| Compound | Symmetry | System | Method | Remark | Result |
|---|---|---|---|---|---|
| trigonal V2W5C2N5 | No. 156 | - | HISS | - | density of states within about 0.4 eV of the Fermi energy 0.245 states/eV per atom |
| orthorhombic LaLuNi2Sn | No. 65 | - | MS0 | - | density of states within about 0.4 eV of the Fermi energy 0.627 states/eV per atom |
| tetragonal Pd5ZnP | No. 123 | - | rev-vdW-DF2 | - | density of states within about 0.4 eV of the Fermi energy 0.483 states/eV per atom |
| tetragonal MnCoPt6 | No. 123 | neutral Co_Pt defect (next to 4 Co and 8 Pt), 32-atom supercell | r2SCAN | not the ground state | density of states within about 0.4 eV of the Fermi energy 0.705 states/eV per atom; spin polarisation of the electronic states near the Fermi level -6.45 %; max. atomic spin moment ms 4.176 μ_B |
| orthorhombic LaGe5 | No. 71 | - | LDA | - | density of states within about 0.4 eV of the Fermi energy 0.406 states/eV per atom |
| hexagonal CaLa3Te4 | No. 194 | - | WC | - | density of states within about 0.4 eV of the Fermi energy 0.618 states/eV per atom |
| tetragonal CaRhAl5 | No. 123 | Cd_Al defect (12-fold site), site fraction 1/20 | HSEsol | - | density of states within about 0.4 eV of the Fermi energy 0.308 states/eV per atom |
| A15 Ti3Pd | - | - | HSE06 | - | density of states within about 0.4 eV of the Fermi energy 0.878 states/eV per atom |
| tetragonal NbRu3Ge2 | No. 123 | neutral V_Ru defect (13-fold site), 24-atom supercell | HSE06 | - | density of states within about 0.4 eV of the Fermi energy 0.480 states/eV per atom |
| tetragonal La2CoCuC | No. 123 | neutral V_Co defect, 30-atom supercell | r2SCAN | - | density of states within about 0.4 eV of the Fermi energy 0.637 states/eV per atom |
| tetragonal RuCo2AlC | No. 123 | Ge_C defect, with 25% germanium | r2SCAN | - | density of states within about 0.4 eV of the Fermi energy 0.515 states/eV per atom; spin polarisation of the electronic states near the Fermi level -17.22 %; total spin magnetic moment of the cell 7.639 μ_B; max. atomic spin moment ms 1.335 μ_B |
| tetragonal Y2CoAg | No. 123 | Ni_Co defect, site fraction 1/8 | LDA | - | density of states within about 0.4 eV of the Fermi energy 0.828 states/eV per atom; total spin magnetic moment of the cell 0.042 μ_B; max. atomic spin moment ms 0.009 μ_B |
| HfTaNb | P3m1 | - | PBEsol | - | density of states within about 0.4 eV of the Fermi energy 1.293 states/eV per atom |
| monoclinic Zr5Se3S | No. 8 | - | AM05 | - | density of states within about 0.4 eV of the Fermi energy 0.645 states/eV per atom |
| rhombohedral InGa3N2Sb2 | No. 160 | neutral Sb_In defect, 32-atom supercell | r2SCAN | - | density of states within about 0.4 eV of the Fermi energy 0.200 states/eV per atom |
| tetragonal UPd5Al2 | No. 139 | Sn_Al defect, with 25% tin | TM | - | density of states within about 0.4 eV of the Fermi energy 0.689 states/eV per atom; spin polarisation of the electronic states near the Fermi level 63.56 %; total spin magnetic moment of the cell 4.567 μ_B; max. atomic spin moment ms 2.232 μ_B |
| rhombohedral Ta7Cu6 | No. 166 | Zr_Ta defect (12-fold site), site fraction 1/28 | PBEsol | - | density of states within about 0.4 eV of the Fermi energy 0.767 states/eV per atom |
| Ta2NbCN2 | P3m1 | - | HSE06 | - | density of states within about 0.4 eV of the Fermi energy 0.337 states/eV per atom |
| B2 WMo | - | - | PBEsol+SOC | - | density of states within about 0.4 eV of the Fermi energy 0.536 states/eV per atom |
| orthorhombic Ta3VN3 | No. 42 | - | BEEF-vdW | - | density of states within about 0.4 eV of the Fermi energy 0.495 states/eV per atom |
| tetragonal Cu2In3Ga | No. 115 | neutral O_i defect, 24-atom supercell | PBEsol | - | density of states within about 0.4 eV of the Fermi energy 0.330 states/eV per atom |
| tetragonal Ra2LaMoO6 | No. 139 | N_O defect, site fraction 1/18 | r²SCAN+SOC | - | density of states within about 0.4 eV of the Fermi energy 0.330 states/eV per atom |
| cubic Cu3SbS4 | No. 215 | W_Sb defect, site fraction 1/4 | LDA | - | density of states within about 0.4 eV of the Fermi energy 0.303 states/eV per atom |
| hexagonal Ca5Ir3O12 | No. 189 | Se_O defect (4-fold site), site fraction 1/24 | PBEsol | - | density of states within about 0.4 eV of the Fermi energy 0.548 states/eV per atom |